When PtRb$_2$Te$_2$ [Immm] is calculated with DFT-HSE06, the calculated least direct gap is 2.30 eV and the calculated band gap with spin-orbit coupling is 1.57 eV.
When CaIn$_3$ [Pm$\bar{3}$m] is calculated with revTPSS, the density is 6.45 g/cm³ and the states at Fermi level is 0.41 per eV per atom.